DFT results

## Cs2HfF6 in Fm-3m
DFT (r2SCAN) results
density: 4.73 g/cm³

## VMo2N3 in P6_3mc
DFT (r2SCAN) results
density: 8.30 g/cm³
cohesive energy: 5.84 eV/atom
states at Fermi level: 0.26 per eV per atom

## NbB in P6_3/mmc
DFT (r2SCAN) results
density: 7.25 g/cm³
energy above competing phases: 200 meV/atom
cohesive energy: 6.96 eV/atom
states at Fermi level: 0.30 per eV per atom
measured: NbB (Cmcm): density = 7.561 g/cm³ (X-ray density)

## GdAgGe in P6_3mc
DFT (r2SCAN) results
density: 8.69 g/cm³
energy above competing phases: 32 meV/atom
cohesive energy: 4.23 eV/atom
states at Fermi level: 0.08 per eV per atom